Simulation summary

F(ads) on bare ZrN(100), atomic adsorption (adsorbate density 0.73 nm^-2) was studied in r2SCAN+rVV10 (remark: the program warned about an electronic state), where its shortest F(adsorbate)-Zr(surface) bond length equals 1.97 Å.
adsorption system of HfF4 on hydroxylated ZrO2(-111) (monoclinic phase), 4.5 bridging OH nm^-2 (0.75 intact molecules per nm²) was studied in r2SCAN+rVV10 (remark: a bond of the surface opens), where its shortest F(adsorbate)-Zr(surface) bond length equals 2.19 Å, its shortest Hf(adsorbate)-O(surface) bond length equals 2.14 Å, its shortest H···F hydrogen-bond distance (surface O-H donor) equals 1.78 Å and its largest Hf-F bond length change, adsorbed minus free molecule equals 0.155 Å.